{"formula": "Be3 O4 Zn1", "sg": "Amm2, no. 38", "case": "+2.25% [010] uniaxial strain, lateral dimensions fixed", "xc": "PBEsol", "hole mass (harmonic mean over directions) [m_e]": 1.289}
{"formula": "Pb1 S4 Si1", "sg": "I4̄, no. 82", "xc": "PBE+D3(BJ)", "hole mass (harmonic mean over directions) [m_e]": 0.637}
{"formula": "Ga2 S2 Te1", "sg": "I4₁md, no. 109", "case": "(001) in-plane biaxial strain of +1.2%", "xc": "PBEsol", "remark": "doubtful", "hole mass (harmonic mean over directions) [m_e]": 0.515}
{"formula": "As1 Na1 Se2", "sg": "R3̄m, no. 166", "xc": "PBEsol+D3(BJ)", "remark": "doubtful", "hole mass (harmonic mean over directions) [m_e]": 0.771}
{"formula": "ordered Ba₀.₅Sr₀.₅HfO₃", "sg": "Amm2, no. 38", "case": "(001) in-plane biaxial strain of +1%", "xc": "LDA", "remark": "doubtful", "hole mass (harmonic mean over directions) [m_e]": 1.345}
{"formula": "Ni3 Rb2 S4", "sg": "Fmmm, no. 69", "case": "ε_[010] = -2.25%, uniaxial", "xc": "vdW-DF-cx", "remark": "doubtful", "hole mass (harmonic mean over directions) [m_e]": 2.083}
{"formula": "Ruddlesden-Popper Sr2TiO4", "sg": "I4/mmm", "case": "+2% biaxial strain in the (110) plane", "xc": "PW91", "remark": "doubtful", "hole mass (harmonic mean over directions) [m_e]": 1.569}
{"formula": "Cl1 Ga2 N1", "case": "ultrathin sheet", "xc": "PBE", "hole mass (harmonic mean over directions) [m_e]": 0.468}